## Cs2RbGe2Br7 in C2/m, As on Ge's site, in equilibrium with the phases into which the crystal would decompose
r²SCAN+rVV10 with HSE06 band edges results
charge-state +1 formation energy (EF at the VB maximum): 1.23 eV
charge-state -1 formation energy (EF at the VB maximum): 3.06 eV

## monoclinic Zr(PO₄)F in C2/c, substitutional Al on the Zr site, under the most favorable growth conditions for the defect
r²SCAN with HSE06 band edges results
remark: further charges may be stable
charge-state 0 formation energy (EF at the VB maximum): 1.91 eV
charge-state -1 formation energy (EF at the VB maximum): 3.74 eV

## monoclinic CdSnSbP in Cc, substitutional C on the P site, under the most favorable growth conditions for the defect
r²SCAN+rVV10 with HSE06 band edges results
charge-state 0 formation energy (EF at the VB maximum): 2.98 eV
charge-state -1 formation energy (EF at the VB maximum): 2.99 eV

## CaBi6V4O20 in P-1, Sn on Bi's site, site 2i at 0.2 0.71 0.67, in the growth that favours it most
r²SCAN with HSE06 band edges results
charge-state +1 formation energy (EF at the VB maximum): -0.96 eV
charge-state 0 formation energy (EF at the VB maximum): 1.43 eV
charge-state -1 formation energy (EF at the VB maximum): 3.46 eV

## tetragonal Sm₂Ti₂O₅S₂ in I4/mmm, antisite S on the O sublattice, 2a site, fractional coordinates 0, 0, 0, growth limit where the defect forms most readily
r²SCAN with HSE06 band edges results
charge-state +2 formation energy (EF at the VB maximum): 1.35 eV
charge-state +1 formation energy (EF at the VB maximum): 1.27 eV
charge-state 0 formation energy (EF at the VB maximum): 1.34 eV

## antimonselite (Sb₂Se₃), substitutional N on the Se site, growth environment most conducive to this defect, lattice site 4c (0.37, 0.25, 0.55)
r²SCAN+rVV10 with HSE06 band edges results
remark: further charges may be stable
charge-state +3 formation energy (EF at the VB maximum): 2.35 eV
charge-state +2 formation energy (EF at the VB maximum): 2.53 eV
charge-state +1 formation energy (EF at the VB maximum): 2.87 eV
charge-state -1 formation energy (EF at the VB maximum): 3.09 eV

## orthorhombic RbAgSe₄ in P2₁2₁2₁, Ag-site vacancy, under the most favorable growth conditions for the defect
r²SCAN+rVV10 with HSE06 band edges results
remark: From another starting structure this defect rearranged the whole cell, so a lower form exists, its energies are upper limits, and its levels may be wrong
charge-state +1 formation energy (EF at the VB maximum): 0.55 eV
charge-state 0 formation energy (EF at the VB maximum): 0.78 eV
charge-state -1 formation energy (EF at the VB maximum): 1.35 eV

## GeTa2O6 in Cc, Ge vacancy, in the growth that favours it most
r²SCAN with HSE06 band edges results
charge-state +2 formation energy (EF at the VB maximum): 1.24 eV
charge-state 0 formation energy (EF at the VB maximum): 2.61 eV
charge-state -1 formation energy (EF at the VB maximum): 3.09 eV
charge-state -2 formation energy (EF at the VB maximum): 4.32 eV

## chalcopyrite BeSiAs₂, Be-site vacancy, under the most favorable growth conditions for the defect
r²SCAN with HSE06 band edges results
charge-state +2 formation energy (EF at the VB maximum): 2.57 eV
charge-state 0 formation energy (EF at the VB maximum): 2.34 eV
charge-state -1 formation energy (EF at the VB maximum): 2.61 eV
charge-state -2 formation energy (EF at the VB maximum): 3.27 eV

## MgZn3S4 in P-43m, Al on Zn's site, in the growth that favours it most
r²SCAN with HSE06 band edges results
charge-state +1 formation energy (EF at the VB maximum): -2.21 eV
charge-state 0 formation energy (EF at the VB maximum): 1.31 eV
charge-state -1 formation energy (EF at the VB maximum): 5.08 eV

## orthorhombic MgPd₂PtO₆ in Cmmm, native Mg interstitial, host decomposition products as atomic reservoirs
r²SCAN with HSE06 band edges results
remark: further charges may be stable
charge-state +2 formation energy (EF at the VB maximum): 3.61 eV
charge-state +1 formation energy (EF at the VB maximum): 4.00 eV
charge-state 0 formation energy (EF at the VB maximum): 4.47 eV

## La2Ti2O7 in P21, interstitial H, in the growth that favours it most
r²SCAN with HSE06 band edges results
remark: further charges may be stable
charge-state +1 formation energy (EF at the VB maximum): -2.22 eV
charge-state -1 formation energy (EF at the VB maximum): 5.78 eV

## YVO4 in I41/amd, V vacancy, in the growth that favours it most
r²SCAN with HSE06 band edges results
remark: further charges may be stable
charge-state -3 formation energy (EF at the VB maximum): 16.75 eV
charge-state -4 formation energy (EF at the VB maximum): 20.95 eV
charge-state -5 formation energy (EF at the VB maximum): 24.84 eV

## monoclinic ZnGeAsP in Cc, P-site vacancy, under the most favorable growth conditions for the defect
r²SCAN with HSE06 band edges results
charge-state +1 formation energy (EF at the VB maximum): 1.28 eV
charge-state 0 formation energy (EF at the VB maximum): 1.80 eV
charge-state -1 formation energy (EF at the VB maximum): 2.62 eV
charge-state -2 formation energy (EF at the VB maximum): 4.27 eV
charge-state -3 formation energy (EF at the VB maximum): 5.57 eV

## chalcopyrite LiAlTe₂, Te-site vacancy, under the most favorable growth conditions for the defect
r²SCAN+rVV10 with HSE06 band edges results
charge-state +2 formation energy (EF at the VB maximum): 0.30 eV
charge-state +1 formation energy (EF at the VB maximum): 1.43 eV
charge-state 0 formation energy (EF at the VB maximum): 1.97 eV
charge-state -1 formation energy (EF at the VB maximum): 4.55 eV
charge-state -2 formation energy (EF at the VB maximum): 7.20 eV

## tetragonal BeZnSi₂P₄ in I4̄, P-site vacancy, under the most favorable growth conditions for the defect
r²SCAN with HSE06 band edges results
charge-state +1 formation energy (EF at the VB maximum): 1.57 eV
charge-state 0 formation energy (EF at the VB maximum): 2.54 eV
charge-state -1 formation energy (EF at the VB maximum): 3.94 eV
charge-state -2 formation energy (EF at the VB maximum): 6.22 eV
charge-state -3 formation energy (EF at the VB maximum): 8.63 eV